r²SCAN predicts that an In atom (bonded to 6 O; 2.91 Å from the defect) at interstitial H (charge +1; as a hydroxyl; nearest metals In at 2.3 Å, Zn at 2.5 Å, In at 2.6 Å, In at 2.6 Å and In at 2.9 Å) in amorphous indium-zinc oxide (1:1 In:Zn) (remark: not checked against measurements; a learned potential made the glass; without the cell's charged background, about 0.2 eV higher per unit of positive charge; with the core hole its sign may differ) has an initial-state In 1s core-level binding energy shift relative to the In average in the defect-free film of -0.33 eV and a change in the atom's initial-state In 1s binding energy on introducing the defect of -0.07 eV.
r²SCAN gives an In atom (bonded to 6 O; to 5 O without the defect; 3.88 Å from the defect) at an O vacancy (charge 0; the missing O was bonded to 3 In; nearest metals In at 1.9 Å, In at 2.0 Å, In at 2.3 Å, In at 3.5 Å and In at 3.8 Å) in amorphous InGaZnO_x (In/Ga/Zn molar ratio 10/1/1) (remark: not checked against measurements; a learned potential made the glass; it may ionize in a larger cell; with the core hole its sign may differ) an initial-state In 1s core-level binding energy shift relative to the In average in the defect-free film of -0.18 eV and a change in the atom's initial-state In 1s binding energy on introducing the defect of -0.04 eV.
r²SCAN gives an In atom (neighbours O at 2.04, 2.06, 2.12, 2.19 and 2.43 Å; nearest metal In at 3.13 Å; 2.64 Å from the defect) at an O vacancy (charge +2; the missing O was bonded to 4 In; nearest metals In at 2.5 Å, In at 2.6 Å, In at 2.6 Å, In at 2.8 Å and In at 3.3 Å) in a-In2O3 (remark: not checked against measurements; a learned potential made the glass; without the cell's charged background, about 0.2 eV higher per unit of positive charge; with the core hole its sign may differ) an initial-state In 1s core-level binding energy shift relative to the In average in the defect-free film of 0.49 eV and a change in the atom's initial-state In 1s binding energy on introducing the defect of 0.57 eV.
r²SCAN predicts that an In atom (bonded to 5 O; 2.01 Å from the defect) at an O vacancy (charge 0; the missing O was bonded to 1 In and 2 Ga; nearest metals Ga at 1.6 Å, Ga at 1.7 Å, In at 2.0 Å, Ga at 3.0 Å and Ga at 3.3 Å) in amorphous InGaZnO_x (In/Ga/Zn molar ratio 1/4/1) (remark: not checked against measurements; a learned potential made the glass; with the core hole its sign may differ) has an initial-state In 1s core-level binding energy shift relative to the In average in the defect-free film of 0.14 eV and a change in the atom's initial-state In 1s binding energy on introducing the defect of 0.39 eV.
r²SCAN gives an In atom (bonded to 6 O; 3.74 Å from the defect) at interstitial H (charge -1; as a hydroxyl; nearest metals Zn at 2.4 Å, Zn at 2.5 Å, In at 2.7 Å, In at 2.7 Å and In at 3.5 Å) in amorphous indium-zinc oxide (5:1 In:Zn) (remark: not checked against measurements; a learned potential made the glass; it may ionize in a larger cell; metals trap two of the electrons, and in HSE06 such forms are almost never as stable as charge +1; includes a lasting rearrangement of the glass; without the cell's charged background, about 0.2 eV higher per unit of positive charge; with the core hole its sign may differ) an initial-state In 1s core-level binding energy shift relative to the In average in the defect-free film of -0.36 eV and a change in the atom's initial-state In 1s binding energy on introducing the defect of -0.13 eV.
r²SCAN predicts that an In atom (with a share of the trapped electrons; neighbours O at 2.05, 2.13, 2.26 and 2.32 Å; nearest metal In at 2.76 Å; 2.5 Å from the defect) at interstitial H (charge -1; as a hydroxyl; nearest metals In at 2.5 Å, In at 2.5 Å, In at 2.8 Å, Zn at 2.8 Å and In at 3.0 Å) in amorphous InGaZnO4 cooled from the melt at 270 K/ps (remark: not checked against measurements; a learned potential made the glass; metals trap two of the electrons, and in HSE06 such forms are almost never as stable as charge +1; without the cell's charged background, about 0.2 eV higher per unit of positive charge; with the core hole its sign may differ) has an initial-state In 1s core-level binding energy shift relative to the In average in the defect-free film of 0.08 eV and a change in the atom's initial-state In 1s binding energy on introducing the defect of -0.06 eV.
r²SCAN gives an In atom (bonded to 5 O and 1 H; to 6 O without the defect; 1.99 Å from the defect) at an O vacancy holding one H (charge +1; as H on metal; the missing O was bonded to 2 In, 1 Ga and 1 Zn; nearest metals In at 2.0 Å, In at 2.2 Å, Ga at 2.3 Å, Zn at 2.9 Å and Ga at 3.3 Å) in amorphous InGaZnO_x (In/Ga/Zn molar ratio 3/1/2) (remark: not checked against measurements; a learned potential made the glass; without the cell's charged background, about 0.2 eV higher per unit of positive charge; with the core hole its sign may differ) an initial-state In 1s core-level binding energy shift relative to the In average in the defect-free film of -0.18 eV and a change in the atom's initial-state In 1s binding energy on introducing the defect of 0.07 eV.
r²SCAN gives an In atom (bonded to 5 O; 3.39 Å from the defect) at an O vacancy (charge +2; the missing O was bonded to 2 In, 1 Ga and 1 Zn; nearest metals Ga at 2.1 Å, Zn at 2.4 Å, In at 2.4 Å, In at 2.6 Å and Ga at 3.2 Å) in amorphous InGaZnO_x (In/Ga/Zn molar ratio 2/1/2) (remark: not checked against measurements; a learned potential made the glass; without the cell's charged background, about 0.2 eV higher per unit of positive charge; with the core hole its sign may differ) an initial-state In 1s core-level binding energy shift relative to the In average in the defect-free film of -0.12 eV and a change in the atom's initial-state In 1s binding energy on introducing the defect of 0.02 eV.
r²SCAN predicts that an In atom (bonded to 5 O; 2.67 Å from the defect) at an O vacancy holding one H (charge -1; as H on metal; the missing O was bonded to 2 In and 2 Ga; nearest metals Ga at 1.9 Å, Ga at 2.4 Å, In at 2.5 Å, In at 2.6 Å and In at 2.7 Å) in amorphous indium-gallium oxide (1:2 In:Ga) (remark: not checked against measurements; a learned potential made the glass; metals trap two of the electrons, and in HSE06 such forms are almost never as stable as charge +1; without the cell's charged background, about 0.2 eV higher per unit of positive charge; with the core hole its sign may differ) has an initial-state In 1s core-level binding energy shift relative to the In average in the defect-free film of 0.09 eV and a change in the atom's initial-state In 1s binding energy on introducing the defect of 0.12 eV.
r²SCAN gives an In atom (with a share of the trapped electrons; neighbours O at 2.14, 2.16, 2.23 and 2.24 Å; nearest metal In at 2.90 Å; 1.81 Å from the defect) at an O vacancy (charge 0; the missing O was bonded to 2 In and 1 Ga; nearest metals In at 1.5 Å, In at 1.8 Å, Ga at 1.9 Å, Ga at 3.5 Å and In at 3.6 Å) in amorphous In-Ga oxide (In:Ga = 2:1) (remark: not checked against measurements; a learned potential made the glass; with the core hole its sign may differ) an initial-state In 1s core-level binding energy shift relative to the In average in the defect-free film of 0.18 eV and a change in the atom's initial-state In 1s binding energy on introducing the defect of 0.50 eV.
r²SCAN gives an In atom (bonded to 6 O; 3.50 Å from the defect) at an O vacancy holding one H (charge +1; as H on metal; the missing O was bonded to 1 In, 1 Ga and 2 Zn; nearest metals In at 1.9 Å, Zn at 2.0 Å, Zn at 2.1 Å, Ga at 2.2 Å and Ga at 3.6 Å) in amorphous In-Ga-Zn oxide (In:Ga:Zn = 2:1:1) (remark: not checked against measurements; a learned potential made the glass; without the cell's charged background, about 0.2 eV higher per unit of positive charge; with the core hole its sign may differ) an initial-state In 1s core-level binding energy shift relative to the In average in the defect-free film of 0.17 eV and a change in the atom's initial-state In 1s binding energy on introducing the defect of -0.04 eV.
r²SCAN gives an In atom (bonded to 6 O; 3.71 Å from the defect) at an O vacancy holding two H (charge +2; as one H on metal and a hydroxyl; the missing O was bonded to 4 In; nearest metals In at 2.1 Å, In at 2.3 Å, In at 2.6 Å, In at 2.6 Å and In at 3.3 Å) in amorphous In-Ga-Zn oxide (In:Ga:Zn = 4:2:3) (remark: not checked against measurements; a learned potential made the glass; without the cell's charged background, about 0.2 eV higher per unit of positive charge; with the core hole its sign may differ) an initial-state In 1s core-level binding energy shift relative to the In average in the defect-free film of 0.19 eV and a change in the atom's initial-state In 1s binding energy on introducing the defect of 0.12 eV.
r²SCAN gives an In atom (bonded to 5 O; to 6 O without the defect; 2.58 Å from the defect) at an O vacancy holding one H (charge -1; as H on metal; the missing O was bonded to 3 Ga; nearest metals In at 1.6 Å, Zn at 1.7 Å, In at 2.6 Å, Ga at 2.7 Å and Zn at 3.9 Å) in amorphous InGaZnO_x (In/Ga/Zn molar ratio 1/2/1) (remark: not checked against measurements; a learned potential made the glass; metals trap two of the electrons, and in HSE06 such forms are almost never as stable as charge +1; without the cell's charged background, about 0.2 eV higher per unit of positive charge; with the core hole its sign may differ) an initial-state In 1s core-level binding energy shift relative to the In average in the defect-free film of -0.09 eV and a change in the atom's initial-state In 1s binding energy on introducing the defect of -0.20 eV.
r²SCAN predicts that an In atom (bonded to 5 O; to 6 O without the defect; 2.53 Å from the defect) at an O vacancy (charge 0; the missing O was bonded to 2 In, 1 Ga and 1 Zn; nearest metals Ga at 1.6 Å, In at 1.7 Å, Zn at 2.1 Å, In at 2.5 Å and In at 3.5 Å) in amorphous InGaZnO_x (In/Ga/Zn molar ratio 2/3/1) (remark: not checked against measurements; a learned potential made the glass; with the core hole its sign may differ) has an initial-state In 1s core-level binding energy shift relative to the In average in the defect-free film of 0.15 eV and a change in the atom's initial-state In 1s binding energy on introducing the defect of 0.26 eV.
r²SCAN predicts that an In atom (bonded to 6 O; to 5 O without the defect; 2.89 Å from the defect) at interstitial H (charge +1; as a hydroxyl; nearest metals Ga at 2.5 Å, Ga at 2.6 Å, In at 2.9 Å, In at 3.3 Å and Zn at 3.5 Å) in amorphous In-Ga-Zn oxide (In:Ga:Zn = 1:3:2) (remark: not checked against measurements; a learned potential made the glass; without the cell's charged background, about 0.2 eV higher per unit of positive charge; with the core hole its sign may differ) has an initial-state In 1s core-level binding energy shift relative to the In average in the defect-free film of 0.46 eV and a change in the atom's initial-state In 1s binding energy on introducing the defect of 0.27 eV.
r²SCAN gives an In atom (neighbours O at 2.09, 2.10, 2.19 and 2.19 Å; H at 1.79 Å; nearest metal In at 3.25 Å; 1.79 Å from the defect) at an O vacancy holding one H (charge -1; as H on metal; the missing O was bonded to 3 In; nearest metals In at 1.7 Å, In at 1.9 Å, In at 2.4 Å, Ga at 3.4 Å and In at 3.4 Å) in amorphous indium-gallium oxide (1:1 In:Ga) (remark: not checked against measurements; a learned potential made the glass; metals trap two of the electrons, and in HSE06 such forms are almost never as stable as charge +1; without the cell's charged background, about 0.2 eV higher per unit of positive charge; with the core hole its sign may differ) an initial-state In 1s core-level binding energy shift relative to the In average in the defect-free film of -0.55 eV and a change in the atom's initial-state In 1s binding energy on introducing the defect of -0.18 eV.
r²SCAN predicts that an In atom (with a share of the trapped electrons; neighbours O at 2.16, 2.23, 2.37 and 2.38 Å; nearest metal In at 2.97 Å; 3.39 Å from the defect) at interstitial H (charge -1; as a hydroxyl; nearest metals In at 2.4 Å, Zn at 2.6 Å, In at 2.8 Å, In at 2.8 Å and In at 3.1 Å) in amorphous InGaZnO_x (In/Ga/Zn molar ratio 4/1/1) (remark: not checked against measurements; a learned potential made the glass; metals trap two of the electrons, and in HSE06 such forms are almost never as stable as charge +1; includes a lasting rearrangement of the glass; without the cell's charged background, about 0.2 eV higher per unit of positive charge; with the core hole its sign may differ) has an initial-state In 1s core-level binding energy shift relative to the In average in the defect-free film of 0.36 eV and a change in the atom's initial-state In 1s binding energy on introducing the defect of 0.32 eV.
r²SCAN predicts that an In atom (bonded to 5 O; 2.73 Å from the defect) at interstitial H (charge +1; as a hydroxyl; nearest metals Zn at 2.4 Å, In at 2.7 Å, In at 2.7 Å, Zn at 2.8 Å and In at 2.9 Å) in amorphous indium-zinc oxide (2:1 In:Zn) (remark: not checked against measurements; a learned potential made the glass; includes a lasting rearrangement of the glass; without the cell's charged background, about 0.2 eV higher per unit of positive charge; with the core hole its sign may differ) has an initial-state In 1s core-level binding energy shift relative to the In average in the defect-free film of -0.09 eV and a change in the atom's initial-state In 1s binding energy on introducing the defect of 0.00 eV.
r²SCAN gives an In atom (with a share of the trapped electrons; neighbours O at 2.08, 2.31, 2.38 and 2.38 Å; nearest metal Zn at 2.53 Å; 2.63 Å from the defect) at an O vacancy (charge 0; the missing O was bonded to 2 In and 2 Zn; nearest metals Zn at 1.7 Å, In at 2.2 Å, In at 2.6 Å, Zn at 3.0 Å and Ga at 3.1 Å) in amorphous InGaZnO_x (In/Ga/Zn molar ratio 1/1/2) (remark: not checked against measurements; a learned potential made the glass; with the core hole its sign may differ) an initial-state In 1s core-level binding energy shift relative to the In average in the defect-free film of 0.21 eV and a change in the atom's initial-state In 1s binding energy on introducing the defect of -0.06 eV.
r²SCAN predicts that an In atom (neighbours O at 2.07, 2.07, 2.09, 2.09 and 2.29 Å; nearest metal In at 3.12 Å) in amorphous indium-gallium oxide (3:1 In:Ga) (defect-free, quenched sample 2) (remark: not checked against measurements; a learned potential made the glass) has an initial-state In 1s core-level binding energy shift relative to the In average in the defect-free film of -0.19 eV.
r²SCAN predicts that an In atom (bonded to 6 O; 3.35 Å from the defect) at interstitial H (charge -1; as H on metal; nearest metals In at 1.9 Å, In at 2.0 Å, Ga at 2.8 Å, Ga at 3.0 Å and In at 3.3 Å) in amorphous In-Ga-Zn oxide (In:Ga:Zn = 2:2:1) (remark: not checked against measurements; a learned potential made the glass; usually not the lowest form at this charge; without the cell's charged background, about 0.2 eV higher per unit of positive charge; with the core hole its sign may differ) has an initial-state In 1s core-level binding energy shift relative to the In average in the defect-free film of -0.46 eV and a change in the atom's initial-state In 1s binding energy on introducing the defect of -0.09 eV.
r²SCAN gives an In atom (bonded to 5 O; 3.33 Å from the defect) at an O vacancy (charge +2; the missing O was bonded to 2 In and 2 Zn; nearest metals In at 2.4 Å, Zn at 2.5 Å, Zn at 2.5 Å, In at 2.7 Å and Zn at 3.0 Å) in amorphous InGaZnO_x (In/Ga/Zn molar ratio 5/1/3) (remark: not checked against measurements; a learned potential made the glass; without the cell's charged background, about 0.2 eV higher per unit of positive charge; with the core hole its sign may differ) an initial-state In 1s core-level binding energy shift relative to the In average in the defect-free film of -0.05 eV and a change in the atom's initial-state In 1s binding energy on introducing the defect of 0.37 eV.
r²SCAN gives an In atom (bonded to 5 O; 2.92 Å from the defect) at an O vacancy holding two H (charge +2; as one H on metal and a hydroxyl; the missing O was bonded to 1 In and 3 Zn; nearest metals In at 2.0 Å, Zn at 2.1 Å, Zn at 2.3 Å, Zn at 2.8 Å and Zn at 3.1 Å) in amorphous In-Ga-Zn oxide (In:Ga:Zn = 3:1:1) (remark: not checked against measurements; a learned potential made the glass; without the cell's charged background, about 0.2 eV higher per unit of positive charge; with the core hole its sign may differ) an initial-state In 1s core-level binding energy shift relative to the In average in the defect-free film of 0.25 eV and a change in the atom's initial-state In 1s binding energy on introducing the defect of 0.08 eV.
r²SCAN predicts that an In atom (bonded to 5 O; 2.49 Å from the defect) at interstitial H (charge -1; as H on metal; nearest metals In at 1.9 Å, Zn at 1.9 Å, Zn at 2.4 Å, In at 2.5 Å and Ga at 3.2 Å) in amorphous InGaZnO_x (In/Ga/Zn molar ratio 5/1/6) (remark: not checked against measurements; a learned potential made the glass; usually not the lowest form at this charge; without the cell's charged background, about 0.2 eV higher per unit of positive charge; with the core hole its sign may differ) has an initial-state In 1s core-level binding energy shift relative to the In average in the defect-free film of 0.34 eV and a change in the atom's initial-state In 1s binding energy on introducing the defect of 0.00 eV.
r²SCAN gives an In atom (with a share of the trapped electrons; neighbours O at 2.10, 2.14, 2.17 and 2.18 Å; nearest metal Zn at 2.79 Å; 4.47 Å from the defect) at interstitial H (charge -1; as a hydroxyl; nearest metals Zn at 2.3 Å, Zn at 2.3 Å, In at 2.5 Å, Zn at 2.6 Å and Zn at 2.6 Å) in amorphous In-Zn oxide (In:Zn = 1:5) (remark: not checked against measurements; a learned potential made the glass; it may ionize in a larger cell; metals trap two of the electrons, and in HSE06 such forms are almost never as stable as charge +1; includes a lasting rearrangement of the glass; without the cell's charged background, about 0.2 eV higher per unit of positive charge; with the core hole its sign may differ) an initial-state In 1s core-level binding energy shift relative to the In average in the defect-free film of 0.12 eV and a change in the atom's initial-state In 1s binding energy on introducing the defect of 0.28 eV.
r²SCAN gives an In atom (bonded to 5 O; 3.45 Å from the defect) at interstitial H (charge -1; as H on metal; nearest metals Zn at 1.6 Å, Zn at 1.8 Å, Zn at 2.3 Å, Zn at 3.1 Å and In at 3.3 Å) in amorphous indium-zinc oxide (1:2 In:Zn) (remark: not checked against measurements; a learned potential made the glass; usually not the lowest form at this charge; includes a lasting rearrangement of the glass; without the cell's charged background, about 0.2 eV higher per unit of positive charge; with the core hole its sign may differ) an initial-state In 1s core-level binding energy shift relative to the In average in the defect-free film of -0.03 eV and a change in the atom's initial-state In 1s binding energy on introducing the defect of -0.22 eV.